Calculated properties

5-atom W cluster on the bare NiAl(110) surface, lowest-energy flat-lying configuration / r2SCAN+rVV10 / minimum W-W interatomic distance in the cluster 2.36 Å / min. distance to a surface nickel atom 2.45 Å / sum of the Bader charges of the cluster atoms -0.87 e / net spin magnetization of the cluster by Hirshfeld partitioning 0.5 Bohr magnetons / cluster/support interaction energy with the isolated cluster kept at its adsorbed geometry (positive for attraction) 14.16 eV